- Sc3ZnN (space group Pm-3m): rSCAN (remark: doubtful: it includes the strain energy of another functional's geometry) E_f -1.12 eV/atom